At the PBE level, hexagonal La2 P2 Te1 Zn1 in P-6m2 shows a mean electron mass of 0.61 electron masses.
At the PBE level, orthorhombic Al2 In3 P5 in Imm2 shows a mean electron mass of 0.13 electron masses.
According to PBEsol, orthorhombic Ag1 Cs1 O1 in Cmcm (remark: doubtful) has a mean electron mass of 1.05 electron masses.
At the PBE level, K2NiF4-type Sr2MnO4 (remark: doubtful) shows a mean electron mass of 0.38 electron masses.
According to PBEsol, orthorhombic Al1 Fe1 O6 Sb2 in Pmm2 (remark: not the ground state; doubtful: the gap is so narrow that the bands may be inverted) has a mean electron mass of 1.71 electron masses.
At the PBE level, Sr3HfSn2O9 in P4/mmm shows a mean electron mass of 0.26 electron masses.
At the MS2 level, rhombohedral In1 O3 Sc1 in R32 shows a mean electron mass of 0.35 electron masses.
According to LDA, trigonal Hf2 S6 Zr1 in P-3m1 (+1.5% shear deformation between [11-20] and [1-100]) (remark: doubtful) has a mean electron mass of 0.53 electron masses.
At the mBJ level, orthorhombic Al3 N6 Sc2 Y1 in Amm2 shows a mean electron mass of 0.53 electron masses.
At the SCAN level, tetragonal Al1 O6 Sr2 Ta1 in P4/mmm (biaxially strained by +0.5% in the (001) plane) (remark: doubtful) shows a mean electron mass of 0.43 electron masses.
According to revPBE+D3(BJ), GaAlP2 in R3m (at 3 GPa) (remark: doubtful: the k-points may have missed a band edge, or a crossing of bands) has a mean electron mass of 0.38 electron masses.
According to revPBE+D3(BJ), orthorhombic Ge3 O8 Sn1 in Cmmm (under uniaxial strain of +1.2% in the [010] direction) has a mean electron mass of 0.19 electron masses.
At the PBEsol level, orthorhombic Al4 Ga1 In1 P6 in C222 (under uniaxial strain of -1.5% in the [010] direction) shows a mean electron mass of 0.35 electron masses.
According to PBE, monoclinic Ga1 In2 N6 Sc3 in C2/m has a mean electron mass of 0.24 electron masses.
At the PBE level, tetragonal As2 Ga4 P1 Sb1 in I-42m (remark: doubtful: the gap is so narrow that the bands may be inverted) shows a mean electron mass of 0.02 electron masses.
According to PBEsol, SnGeSi2O8 in Pm (+2.4% uniaxial strain along [001], other dimensions held) has a mean electron mass of 0.31 electron masses.